Calculated properties

crystal; symmetry; case; lab value; theory; remark; magnetic moment per atom [μB per atom]
Hf4CrCN4; I4mm, no. 107; -; -; DFT-PBEsol; -; 0.28
D019 Fe3Ge; P63/mmc, no. 194; parallel (FM) spin order; Fe3Ge (Ni3Sn type, P63/mmc): saturation moment per atom 1.43 μB; DFT (LDA); -; 1.50
Ni8AgAu3; P-6m2, no. 187; with the lattice vectors of Ni8AgIn3; -; HLE17; -; 0.29
CuFeBi; P4/nmm, no. 129; uniaxial strain ε = +1.6% along [001]; -; DFT-PBEsol; -; 0.80
FeIr3; Pm-3m, no. 221; -; -; DFT-r2SCAN; -; 0.00
C8H32B6CrO2; P21/c; at 3 GPa; -; DFT-r2SCAN; "not the ground state; doubtful: the run may have ended in a false, metastable or unconverged electronic or spin state"; 0.04
Ru3CoCu6Al2; Cm, no. 8; -; -; r²SCAN+rVV10; -; 0.23
TiV2CrN4; Cmmm, no. 65; -; -; DFT-r2SCAN; -; 0.71
Co4RhNiAl6; Imm2; -; -; DFT-HSE06; -; 0.29
MoNi3; R-3m, no. 166; -; -; HSEsol; -; 0.46
MoMnFeZn; F-43m, no. 216; -; -; WC; -; 0.23
Hf2MnNi3; R-3m, no. 166; parallel (FM) spin order; -; DFT (LDA); -; 0.33
Cs2OsCl2Br4; I4/mmm, no. 139; -; -; DFT-HSE06; -; 0.22
Mn2CoMg; F-43m, no. 216; with the lattice vectors of Mn2CoAl; -; MVS; -; 1.83
Ti2Mn2VFeAl2; P-4m2, no. 115; -; -; DFT-PBEsol; doubtful; 0.08
Pt2Pd2Co5; C2/m, no. 12; -; -; OFR2; -; 1.17
MnMoP2; P63/mmc, no. 194; -; -; LDA (VWN); -; 0.40
V4ZrS10; P-3m1; -3% biaxial strain in the (0001) plane; -; rev-vdW-DF2; -; 0.00
Ni8N; Fm-3m; spins alternating (111) planes; -; TASK; -; 0.00
Sc5CoGa4; P4/mmm; -2% biaxial strain in the (001) plane; -; PBEsol+SOC; -; 0.06
TiTaFeRh; F-43m, no. 216; -; -; DFT (LDA); -; 0.20
AgRu; P4/mmm, no. 123; -; -; DFT (LDA); doubtful; 0.00
Mn3Cu; Pmmn, no. 59; uniaxial strain ε = -2.25% along [001]; -; mBEEF; doubtful; 0.78
In2VCl5Br; I4mm; -; -; DFT-HSE06; -; 0.11
Ag2CuF4; Cmce, no. 64; (001) biaxial strain, ε = +0.5%; -; PBEsol+U+D3(BJ); -; 0.14
ZrFeH; Pmma, no. 51; -; -; DFT-HSE06; -; 0.35
RhPd3; Pmmn, no. 59; -; -; PBEsol+SOC; doubtful; 0.00
CuSiO3; Pmma; -; -; PBE0; not the ground state; 0.20
Co2AgCu2; I4mm; -; -; SCAN+rVV10; -; 0.69
C4H12Br4FeAs; F-43m, no. 216; pressurized to 3 GPa; -; rVV10; -; 0.23
Fe5Al3; Cmmm, no. 65; uniaxial strain ε = -1.5% along [001]; -; DFT-HSE06; doubtful: the cells may be in different spin or electronic states, so their differences needn't come from the stated change; 1.50
Fe2B; I4/mcm, no. 140; pressurized to 3 GPa; Fe2B (I4/mcm) at ambient pressure: saturation moment per atom 1.27 μB (extrapolated to 0 K); rSCAN; -; 1.55